{"formula": "Mg6SeO5", "sg": "P31m", "xc": "r2SCAN-L", "mixing enthalpy with respect to P63mc MgSe and P63mc MgO [meV/atom]": 71.51}